{"compound": "PuOs2Sn2", "space_group": "I4/mmm", "method": "DFT-HSE06", "remark": "doubtful: it relaxed to a cell whose proportions differ from the given one's by over 8%", "average volume per atom [Å³/atom]": 21.6}
{"compound": "zinc monoxide", "space_group": "P3m1", "system": "+1.2% [11-20] uniaxial strain", "method": "DFT-r2SCAN", "mean lateral strain ε_lat [%]": -0.472}